DFT results

| Compound | Symmetry | Method | m_e* (DOS) [m_e] | Effective density of states in the conduction band at room temperature [cm⁻³] | Energy distance from the lowest conduction band to the next [eV] | Effective mass of holes [m_e] | m_h* (DOS) [m_e] | Effective density of states at the valence band edge at room temperature [cm⁻³] |
|---|---|---|---|---|---|---|---|---|
| YAg5Te4 | Immm | r2SCAN+rVV10 | 0.087 | 6.5e+17 | 0.56 | 0.18 | 0.39 | 6e+18 |
| Sr4Ta2O9 | P63/m | r2SCAN meta-GGA | 1.1 | 3e+19 | 0.00 | 7.1 | 12 | 1.1e+21 |